Simulation summary

GGA-PBE gives LaOsIrSi2 (No. 119) a magnetic moment of 0.00 μB per atom.
r²SCAN+rVV10 gives CoMnPN3 (No. 4) (remark: the magnetic order is undecided) a magnetic moment of 0.33 μB per atom.
r²SCAN+rVV10 gives Li3EuBe2Ge2 (No. 166) a magnetic moment of 0.90 μB per atom.
r²SCAN+rVV10 predicts that HgAs2 (No. 12) has a magnetic moment of 0.00 μB per atom.
r²SCAN+rVV10 predicts that CoMoCl5 (No. 2) has a magnetic moment of 0.00 μB per atom.
GGA-PBE gives Rb4PdSn4 (No. 15) a magnetic moment of 0.00 μB per atom.
r²SCAN+rVV10 predicts that RbAsCl4 (P-1) has a magnetic moment of 0.00 μB per atom.
r²SCAN+U predicts that Mn5O4F2 (No. 115) has a magnetic moment of 0.00 μB per atom.
r²SCAN+rVV10 gives In(OH)3 (Cm) a magnetic moment of 0.00 μB per atom.
r²SCAN gives MnTaO4 (No. 109) a magnetic moment of 0.67 μB per atom.
GGA-PBE gives Ca3Ni6B2 (No. 166) a magnetic moment of 0.00 μB per atom.
r²SCAN+rVV10 predicts that K6Po2Te (No. 139) has a magnetic moment of 0.00 μB per atom.
r²SCAN gives Ni3Si (P63/mmc) a magnetic moment of 0.00 μB per atom.
r²SCAN predicts that CrRhTe2 (No. 164) has a magnetic moment of 0.00 μB per atom.
r²SCAN+rVV10 gives SiPN3 (No. 33) a magnetic moment of 0.00 μB per atom.
GGA-PBE gives YNi2 (No. 227) a magnetic moment of 0.00 μB per atom.